Pb2FeCoO6 [Fm-3m, No. 225] was studied in LDA, where its D_calc equals 9.791 g/cc, its mean NN distance equals 2.033 Å, its lattice parameter a equals 7.513 Å and its mean Pb-site bond distance (CN = 12) equals 2.656 Å.